Compound, System, Functional, Remark, Quadrupole coupling C_Q of ¹⁷O [MHz], Field-gradient asymmetry η
amorphous InGaZnO4 quenched at 3 K/ps, "O atom (bonded to 1 Ga and 2 Zn; 3.35 Å from the defect) at interstitial H (charge -1; as a hydroxyl; nearest metals Ga at 2.5 Å, Zn at 2.5 Å, In at 2.6 Å, In at 2.6 Å and Zn at 3.3 Å)", r2SCAN meta-GGA, "such values missed their lab check; a learned potential made the glass; it may ionize in a larger cell; metals trap two of the electrons, and in HSE06 such forms are almost never as stable as charge +1", 3.11, 0.19
"amorphous multicomponent oxide with In, Ga and Zn cations in a mole ratio of 1:1:2", "O atom (bonded to 2 In and 1 Zn; 3.61 Å from the defect) at interstitial H (charge -1; as a hydroxyl; nearest metals Zn at 2.3 Å, Zn at 2.4 Å, In at 2.5 Å, Ga at 2.6 Å and Ga at 2.8 Å)", r2SCAN meta-GGA, "such values missed their lab check; a learned potential made the glass; it may ionize in a larger cell; metals trap two of the electrons, and in HSE06 such forms are almost never as stable as charge +1", 4.90, 0.28